{"formula": "RuAl", "sg": "Pm-3m", "case": "C trapped at a vacancy of Al, C next to 4 Ru and 1 Al", "xc": "r2SCAN+rVV10 on rescaled r2SCAN geometries", "remark": "not checked against measurements; the lone vacancy reconstructs, with one Ru atom moved from its own site to a site of Al", "interstitial C–vacancy binding energy without zero-point correction (positive = attractive) [eV]": 1.17, "C–vacancy binding energy (relative to interstitial C, positive for attraction, with r2SCAN ZPE correction) [eV]": 1.19}
{"formula": "zinc-blende SiGe", "sg": "F-43m", "case": "vacancy of Si, an ordered alloy, net spin 3 μB at charge -1 and 2 μB at charge -2", "xc": "DD-r2SCAN", "remark": "the spin is unsure; such values missed their lab check", "vertical emission energy for radiative capture of an electron by the defect in charge state -1 [eV]": 0.10, "optical ionization energy (vertical) for electron detrapping from charge -2 [eV]": 0.43, "vertical transition energy for radiative hole capture, initial charge state -2 [eV]": 0.66, "optical ionization energy (vertical) for hole detrapping from charge -1 [eV]": 0.99}
{"formula": "gaseous CHF3", "case": "N2 bath gas at 100 Pa, reactant at 10 Pa", "xc": "unimolecular rate theory on PBE0-D3(BJ)", "remark": "the same calculation in ωB97M-V missed its lab check on main-group rates", "log10 of the total unimolecular decomposition rate constant in s⁻¹ at 100 °C, one-step channels": -28.3, "log10 of the total unimolecular decomposition rate constant in s⁻¹ at 200 °C, one-step channels": -19.6, "log10 of the total unimolecular decomposition rate constant in s⁻¹ at 300 °C, one-step channels": -13.9, "log10 of the total unimolecular decomposition rate constant in s⁻¹ at 400 °C, one-step channels": -10.0, "temperature at which the total single-step unimolecular decomposition rate constant reaches 0.01 s⁻¹ [°C]": 800}
{"formula": "single gas-phase pair of neutral Ti and Ir atoms", "case": "lowest state found, E(AB) − E(A) − E(B)", "xc": "scalar-relativistic MP2", "remark": "not checked against measurements", "interatomic potential at 0.9 Å [eV]": 221.2}
{"formula": "a regular Si-Si bond near the interface of nitrided SiO2 on Si(001)", "case": "1.2 Å into the Si from interface 1, total charge 0, reaction: Si-Si + H2S → Si-SH + H-Si", "xc": "HSE06", "remark": "one path at one site in one model; not checked against measurements", "EIS relative to neutral site + H2S(g) [eV]": 0.16, "energy at the top of the minimum-energy path relative to the unreacted neutral site and isolated H2S [eV]": 2.24, "energy of the final state with respect to the neutral site plus free H2S [eV]": 1.18}
{"formula": "initially bare InP(110), after adsorbing 4.1 HCl per nm²", "case": "reaction HCl(g) → HCl(surface, split or whole), 1.47 nm² cell", "xc": "RPBE//r2SCAN+rVV10", "remark": "r2SCAN+rVV10 missed its lab check on metals", "mean reaction energy between zero coverage and this coverage [eV]": -1.12, "average reaction energy from 2.0 per nm² to this coverage [eV]": -1.14}
{"formula": "single gas-phase pair of neutral Cl and Fe atoms", "case": "lowest state found, E(AB) − E(A) − E(B)", "xc": "scalar-relativistic PBE0", "remark": "not checked against measurements", "interatomic potential at 0.2 Å [eV]": 8440.9, "interatomic potential at 0.25 Å [eV]": 5307.5, "interatomic potential at 0.3 Å [eV]": 3472.0, "interatomic potential at 0.35 Å [eV]": 2348.7, "interatomic potential at 0.4 Å [eV]": 1630.7, "interatomic potential at 0.45 Å [eV]": 1166.5}
{"formula": "Ta2N", "sg": "P-3m1", "case": "randomly placed H atoms on N sites, 6.1 per 100 lattice sites, or 18% of the N sites", "xc": "PBEsol", "volumetric mass density [g/cm^3]": 15.8, "ΔV/V0 vs. the defect-free crystal with equal site count (uncertainty ≥ 0.5 percentage points) [%]": -0.9}
{"formula": "wurtzite GaN", "sg": "P63mc", "case": "interstitial H, net spin 1 μB at charge 0 and 0 μB at charge -1", "xc": "HSE06", "remark": "one charge is never the lowest (negative U)", "(0/-) thermodynamic transition level above the valence band edge [eV]": 2.01, "(0/-) thermodynamic transition level below the conduction band edge [eV]": 1.20}
{"formula": "gas-phase reaction ReCl6 → ReCl5 + Cl", "xc": "PBE0-D3(BJ)", "remark": "spin-orbit coupling is treated only roughly", "bond dissociation energy at 298 K (as an enthalpy) [kJ/mol]": 129.5, "reaction entropy change at 298 K, 1 bar [J/(mol K)]": 143}
{"formula": "Au/o-Hf0.5Zr0.5O2/Au stack in short circuit ((001)-oriented Pca2_1 film, (111)-oriented metal)", "case": "film thickness 8 cation planes, chemically ordered alloy, face-centered cubic gold strained in-plane to match the film, atomically sharp interfaces, single-domain state, P measured from cubic fluorite", "xc": "LDA on r2SCAN+rVV10 geometries", "remark": "the same calculation in r2SCAN+rVV10 missed its lab check; an electrode reconstructed; includes any change in the interface's bonding", "electron barrier with polarization pointing away from the electrode minus that with it pointing toward the electrode [eV]": 0.06}
{"formula": "amorphous InGaZnO4 (a-InGaZnO4)", "case": "In atom (bonded to 6 O; 2.80 Å from the defect) at interstitial H (charge +1; as a hydroxyl; nearest metals Zn at 2.3 Å, Zn at 2.3 Å, Zn at 2.6 Å, Zn at 2.6 Å and In at 2.8 Å)", "xc": "r2SCAN", "remark": "not checked against measurements; a learned potential made the glass; without the cell's charged background, about 0.2 eV higher per unit of positive charge; with the core hole its sign may differ", "initial-state chemical shift of the In 1s binding energy from its mean in the defect-free film [eV]": -0.11, "ΔEB(In 1s, initial state) with respect to the same site in the defect-free cell [eV]": 0.11}
{"formula": "In-Ga-Zn oxide (amorphous, 2:1:2 metal atomic ratio)", "case": "O atom (bonded to 2 In and 1 Ga at 1.84 to 2.20 Å), no defects, quench #3", "xc": "r2SCAN with semicore states", "remark": "such values missed their lab check; a learned potential made the glass", "¹⁷O quadrupolar coupling constant C_Q [MHz]": 5.74}
{"formula": "BH2N(C(CH3)(NCH3))(CH3) adsorbed on Ir(111)", "xc": "rev-vdW-DF2", "remark": "this method missed its lab check; a bond is so stretched that an adsorbate may be little more than its pieces; some starts fell apart, so it may be short-lived", "Ead (negative = bound) [eV]": -2.90, "E_f (vs. BH3(g), NH3(g), CH4(g), H2(g)) [eV]": 0.19}
{"formula": "In-Ga-Zn oxide (amorphous, 1:3:6 metal atomic ratio)", "case": "In atom (bonded to 5 O and 1 H; to 6 O without the defect; 1.84 Å from the defect) at interstitial H (charge -1; as H on metal; nearest metals Zn at 1.7 Å, In at 1.8 Å, In at 2.7 Å, Zn at 3.3 Å and In at 3.4 Å)", "xc": "LAK on r2SCAN geometries", "remark": "such values missed their lab check, which had only other elements; a learned potential made the glass; usually not the lowest form at this charge; the sign means little, as η is near 1", "¹¹⁵In quadrupole coupling C_Q (eQV_zz/h) [MHz]": 263}
{"formula": "bixbyite In2O3", "sg": "Ia-3", "case": "Ga-N pair (Ga_In–N_O), charge -1, on the In site with 6 O at 2.18 Å, atom: N with 1 Ga at 1.98 Å and 3 In at 2.11 to 2.17 Å, part of the defect", "xc": "PBEsol ΔSCF on r2SCAN geometries", "remark": "such values missed their lab check", "N 1s BE shift referenced to the nitrogen-on-oxygen defect with charge -1 [eV]": 0.01}
{"formula": "4H-SiC", "case": "Ti in an interstitial position, total spin moment of 1 μB in the +3 charge state and 2 μB in the +2 charge state", "xc": "HSE06", "remark": "the carrier changes its orbital on the way; such barriers missed their lab check, and real ones can be far lower", "Marcus-theory energy barrier to electron capture, initial charge +3 [eV]": 2.37, "Marcus barrier height for hole trapping at the defect with charge +2 [eV]": 0.07}
{"formula": "amorphous In-Ga-Zn oxide (In:Ga:Zn = 1:1:2)", "case": "O atom (bonded to 2 In and 2 Zn; to 1 In and 2 Zn without the defect; 3.28 Å from the defect) at an O vacancy (charge +2; the missing O was bonded to 1 In, 1 Ga and 2 Zn; nearest metals Zn at 1.8 Å, In at 2.3 Å, Zn at 2.5 Å, Zn at 3.0 Å and Ga at 3.1 Å)", "xc": "r2SCAN", "remark": "not checked against measurements; a learned potential made the glass; includes a lasting rearrangement of the glass; without the cell's charged background, about 0.2 eV higher per unit of positive charge; with the core hole its sign may differ", "initial-state chemical shift of the O 1s binding energy from its mean in the defect-free film [eV]": -0.18, "ΔEB(O 1s, initial state) with respect to the same site in the defect-free cell [eV]": -0.02}
{"formula": "rearranged OH-terminated amorphous Ta2O5 after adsorption of 1.6 HF/nm²", "case": "1.27 nm^2 surface supercell", "xc": "r2SCAN+rVV10", "remark": "one patch of a glass that a learned potential made", "valence band edge of the top half of the slab, referenced to the vacuum level [eV]": -7.39, "lowest unoccupied eigenvalue of the upper half of the slab, aligned to the vacuum level [eV]": -3.60}
{"formula": "beta-Si3N4", "sg": "P63/m", "case": "Zn on Si's site, in its lowest form at each charge", "xc": "DD-r2SCAN", "remark": "not checked against measurements", "(0/-) thermodynamic transition level above the valence band edge [eV]": 1.22, "d(ET − EV)/dp, 0/-1 level [meV/GPa]": -2, "pressure coefficient of the (0/-1) transition level relative to the conduction band, as depth below the CBM [meV/GPa]": 16}
{"formula": "single Rh adatom at an Sb-substituted B-type step of Rh(111), with every second edge atom replaced by Sb", "xc": "RPBE", "remark": "the same calculation in r2SCAN+rVV10 missed its lab check on barriers; the adatom is metastable, as it's lower once it enters or rearranges the surface; the added element's arrangement is assumed", "upper-terrace surface diffusion activation energy, hop mechanism [eV]": 0.191, "migration barrier along the step bottom, by hopping [eV]": 0.576, "step-descent barrier by hopping, from the upper step edge [eV]": 0.576, "excess energy of the hop-down transition state over the terrace-hop transition state [eV]": 0.577, "Eex for descent of the step (from the upper edge) [eV]": 0.298, "additional step-edge barrier for exchange descent, taken as descent saddle energy minus terrace saddle energy [eV]": 0.299}
{"formula": "O vacancy near the SiO2/strained-Si0.5Ge0.5(001) interface, strain set by Si", "case": "interface 1, depth 2.7 Å into a-SiO2, 2 silicon neighbors", "xc": "TASK", "remark": "one site in one model; not converged with the cell's size; the same calculation in HSE06 missed its lab check", "Hubbard U of the defect level, U_eff, with q = +1 as the middle charge state [eV]": -2.21}
{"formula": "one W adatom on the S-terminated face of free-standing Janus WSSe monolayer (2H phase)", "xc": "r2SCAN+rVV10", "most stable charge state for EF at midgap [e]": 0.00}
{"formula": "Mo:ZrO2, monoclinic P21/c, with Mo on 6.25% and compensating vacancies on 3.12% of the cation sites", "case": "σ = 0, single SQS configuration, Zr29Mo2O64", "xc": "r2SCAN+rVV10", "remark": "not checked against measurements", "min(apc, bpc, cpc) [angstrom]": 5.115, "median of the three pseudocubic lattice parameters [angstrom]": 5.225, "pseudocubic long-axis length [angstrom]": 5.256}